Computed values

## YNiCuZn (R3m), neutral Ni-on-Y antisite, supercell size: 32 atoms, reference: pure elements
r²SCAN results
formation enthalpy: 3.2 eV

## CaIrSn (10-10) surface (P-62m), 6.2-Å-thick slab
PBEsol results
vacuum work function: 3.2 eV

## SrPdAg4 (P-6m2), substitutional Li on the Pd site, 1 out of 6
r²SCAN results
density of states within about 0.4 eV of the Fermi energy: 0.321 states/eV per atom

## wurtzite magnesium monosulfide (11-20) surface, 18.1-Å-thick slab
HSEsol results
calculated lowest direct band-gap energy E_dir: 4.406 eV

## In6P3As2Sb (P1), substitutional Ge on the As site, 1 out of 6
HSE06 results
calculated widest gap in the density of states around E_F: 0.488 eV
calculated energy gap between occupied and unoccupied states: 0.000 eV

## Pt2B (P6_3/mmc), substitutional Ti on the Pt site, 1 out of 16
r²SCAN results
density of states within about 0.4 eV of the Fermi energy: 0.468 states/eV per atom

## Ca5MnSe6 (C2/m)
N12 results
calculated widest gap in the density of states around E_F: 1.067 eV
calculated energy gap between occupied and unoccupied states: 1.067 eV

## NiSiSe (100) surface (Pca2_1), 8.5-Å-thick slab
HISS results
remark: doubtful: it includes the strain energy of another functional's geometry
γ_surf: 0.8 J m-2

## angelellite (Fe4As2O11) (P-1), neutral O vacancy (site 2 of 6), supercell size: 34 atoms, reference: pure elements
PBEsol results
remark: not the ground state
formation enthalpy: 2.0 eV

## Sr2IrO3 (100) surface (Immm), 7.3-Å-thick slab
HSE06 results
vacuum work function: 2.1 eV

## HfZrTi2Cu4Si8 (I4mm)
PET-OMAD-S (machine-learned potential) results
heat of formation: -0.6 eV per atom

## PtPd2Au (11-20) surface (C2/m), 5.6-Å-thick slab
r²SCAN results
calculated electronic band gap: 0.0 eV